Crystal	Case	Method	Remark	Spacing between cation layers 1 and 2 (counted from the surface, mean of both faces) [Å]	Spacing between cation layers 2 and 3 (counted from the surface, mean of both faces) [Å]	Spacing between cation layers 3 and 4 (counted from the surface, mean of both faces) [Å]
free-standing HfO2 slab (parent phase: antipolar orthorhombic Pbca, orientation: (010), cation layers: 6)	reference cell for hkl: 10.0 × 5.2 × 5.0 Å, adsorbate loading per face: 2 HF per 50 Å²	r2SCAN+rVV10	not checked against measurements	2.579	2.617	2.604